Computed values

When TiSnSi2O8 in Pmmn is calculated with r2SCAN meta-GGA, the directionally averaged hole effective mass (harmonic mean) is 1.621 m_e.
We ran DFT (PBE) on Lu4Sb2O in I4/mmm and found that its formation enthalpy is -1.33 eV per atom.